{"formula": "Al", "case": "(110) slab, thickness t ≈ 7 Å", "xc": "PW91", "work function [eV]": 4.02}
{"formula": "ScInN₂", "sg": "P4/mmm", "xc": "MS2", "compression modulus [GPa]": 195}
{"formula": "Al₄Se₃S", "sg": "P3m1", "case": "neutral Al vacancy (V_Al) (site 2 of 4), 32 atoms per supercell", "xc": "PBE+D3(BJ)", "remark": "doubtful: the moment doesn't fit the electron count, so bands are partly filled on this k-mesh", "total spin magnetic moment of the cell [μ_B]": 0.556, "largest local spin magnetic moment μ_spin [μ_B]": 0.030}
{"formula": "zinc-blende ZnSe", "sg": "F-43m", "case": "In substituting for Zn, 1 in 16", "xc": "LDA", "largest local spin magnetic moment μ_spin [μ_B]": 0.297}
{"formula": "TiCoCuAl", "sg": "P4mm", "xc": "SevenNet-0 (machine-learned potential)", "compression modulus [GPa]": 144}
{"formula": "beta-MnO₂", "sg": "P4₂/mnm", "case": "(100) face, thickness t = 4.5 Å", "xc": "PBEsol", "remark": "not the ground state", "magnetic moment [μB per atom]": 1.00}
{"formula": "Cu₂TlSe₂", "sg": "I4/mmm", "case": "(100) face, thickness t = 7.6 Å", "xc": "WC", "work function [eV]": 5.00}
{"formula": "GeSi₃H", "case": "2D slab, outermost H replaced by F", "xc": "PBE", "ionization potential [eV]": 7.04}